Calculations on C replacing O (CO) in zincite (ZnO) (neutral, 2 unpaired electrons, averaged over directions) with r2SCAN + T-matrix and Boltzmann transport (remark: this method missed its lab check; leaves out scattering by the defect's spin or reorientation; the change in the bonds probably reaches beyond the atoms calculated) yield a threshold defect concentration (lowering the lattice thermal conductivity at 300 K by 10%) of 2.9e+19 cm⁻³ and a threshold defect concentration (lowering the lattice thermal conductivity at 300 K by 50%) of 3.8e+20 cm⁻³.

Calculations on a surface Ru atom (bonded to H and 9 Ru, and to C of the adsorbate; level with the adsorbate-free surface's top heavy atom) beside reacted EtI (split into C2H5 (on Ru) and I (on Ru)) on pristine ruthenium (0001) substrate (coverage 0.99 per nm²) with RPBE ΔSCF on r2SCAN+rVV10 geometries (remark: its lab check passed, but had no case like this; other products may be lower) yield a core-level Ru 3d5/2 binding energy (from the Fermi level, calibrated to one measured line) of 279.79 eV and a core-level Ru 3d5/2 binding-energy shift (relative to the substrate's own line) of -0.21 eV.

Calculations on the gas-phase reaction ZrCp2Me2 + HF → ZrCpMe2F + CpH with transition-state theory on PBE0-D3(BJ) (remark: not checked against measurements; the barrier from the reactants' complex may be much higher) yield a log10 of the rate per molecule in s⁻¹ under 100 Pa of the co-reactant (200 °C) of -3.8, a log10 of the rate per molecule in s⁻¹ under 100 Pa of the co-reactant (300 °C) of -2.5 and a log10 of the rate per molecule in s⁻¹ under 100 Pa of the co-reactant (400 °C) of -1.7.

Calculations on ReCoB (space group Pnma) (r2SCAN structure, axes b < a < c) with DFT-HSE06 yield a product ρλ of resistivity and mean free path (constant mean free path, along a) of 26.9 ×10⁻¹⁶ Ω m², a product ρλ of resistivity and mean free path (constant mean free path, along b) of 9.90 ×10⁻¹⁶ Ω m², a product ρλ of resistivity and mean free path (constant mean free path, along c) of 16.5 ×10⁻¹⁶ Ω m² and a product ρλ of resistivity and mean free path (constant mean free path, from the conductivity's mean over directions) of 15.1 ×10⁻¹⁶ Ω m².

Calculations on one Mn atom on free-standing pristine graphene (where it lands) with r2SCAN+rVV10 (remark: this method missed its lab check) yield a distance from the sheet's mid-plane of 2.04 Å.

Calculations on diethyl disulfide adsorbed on amorphous SiO2 with 4.1 OH per nm² (1.45 nm² cell) with HSE06-D3(BJ)//r2SCAN+rVV10 (remark: not checked against measurements; one patch of a glass that a learned potential made; the slab has a lower form) yield a molecular adsorption energy (negative if bound) of -1.19 eV.

With r2SCAN+rVV10, we obtain for Ag(111) slab, initially bare, with Cl surface coverage of 3.5 atoms per square nanometre (0.86 nm² cell) (remark: from a provisional projection) a mean Cl-Ag ICOHP (added Cl bonded to 3 Ag, in an fcc hollow) of -0.94 eV and a mean Cl-Ag bond order ICOBI (added Cl bonded to 3 Ag, in an fcc hollow) of 0.15.

Calculations on the reaction Ge (adatom) + Al (top layer) → Ge (top layer) + Al (adatom) (an adatom's exchange into the top layer) on clean AlN(11-20) (1.07 nm² cell) with RPBE//r2SCAN+rVV10 (remark: not checked against measurements) yield a reaction energy of 1.15 eV.